DFT results

m-hafnium oxide, nearest-neighbor W_{Hf}–Oᵢ pair, q = 0 | DFT (r2SCAN) (remark: such values missed their lab check) | initial-state chemical shift of the oxygen 1s binding energy for one atom 3.5 Å from the centre of the defect, referenced to the perfect lattice: 0.09 eV
α-quartz silica, nearest-neighbor C_{Si}–Sn_{Si} pair, q = 0 | DFT (r2SCAN) (remark: such values missed their lab check) | initial-state chemical shift of the oxygen 1s binding energy for one atom 0.8 Å from the centre of the defect, referenced to the perfect lattice: 0.67 eV | initial-state chemical shift of the oxygen 1s binding energy for one atom 1.9 Å from the centre of the defect, referenced to the perfect lattice: 0.67 eV | initial-state O 1s ΔBE referenced to the defect-free host (1 atom, distance to defect center 2.5 Å, algebraic minimum over 2 nonequivalent sites at that distance): 0.02 eV | O 1s BE(defective) − BE(pristine), initial state only, single atom, higher-valued of 2 kinds of site at 2.5 Å from the defect centre: 0.56 eV | initial-state chemical shift of the oxygen 1s binding energy for one atom 2.6 Å from the centre of the defect, referenced to the perfect lattice: 0.54 eV | initial-state chemical shift of the oxygen 1s binding energy for one atom 2.9 Å from the centre of the defect, referenced to the perfect lattice: 0.01 eV
ordered Hf₀.₅Zr₀.₅O₂ in Pc, nearest-neighbor F_{O}–V_{Zr} pair, polar orthorhombic polymorph, (001) planes occupied alternately by hafnium and zirconium, defect of net charge -1 at the oxygen position 2.04 to 2.13 Å from 2 Hf and 2.17 Å from 1 Zr | DFT (r2SCAN) (remark: such values missed their lab check) | initial-state O 1s ΔBE referenced to the defect-free host (1 atom, distance to defect center 3.3 Å, algebraic minimum over 2 nonequivalent sites at that distance): -0.83 eV | O 1s BE(defective) − BE(pristine), initial state only, single atom, higher-valued of 2 kinds of site at 3.3 Å from the defect centre: 0.08 eV | initial-state chemical shift of the oxygen 1s binding energy for one atom 3.5 Å from the centre of the defect, referenced to the perfect lattice: -0.24 eV | initial-state chemical shift of the oxygen 1s binding energy for one atom 3.6 Å from the centre of the defect, referenced to the perfect lattice: -0.78 eV | initial-state O 1s ΔBE referenced to the defect-free host (1 atom, distance to defect center 3.7 Å, algebraic minimum over 2 nonequivalent sites at that distance): -0.22 eV | O 1s BE(defective) − BE(pristine), initial state only, single atom, higher-valued of 2 kinds of site at 3.7 Å from the defect centre: -0.10 eV
InGaZnO₄ (IGZO) in P2/m, nearest-neighbor Si_{Ga}–V_{In} pair, Ga/Zn row ordering, q = -2, In site with 6 In–O bonds of 2.15–2.21 Å | DFT (r2SCAN) (remark: such values missed their lab check) | initial-state chemical shift of the oxygen 1s binding energy for one atom 3.1 Å from the centre of the defect, referenced to the perfect lattice: -1.66 eV | initial-state chemical shift of the oxygen 1s binding energy for one atom 3.3 Å from the centre of the defect, referenced to the perfect lattice: -1.42 eV | initial-state chemical shift of the oxygen 1s binding energy for one atom 4.1 Å from the centre of the defect, referenced to the perfect lattice: -1.46 eV | initial-state chemical shift of the oxygen 1s binding energy for one atom 4.3 Å from the centre of the defect, referenced to the perfect lattice: -0.95 eV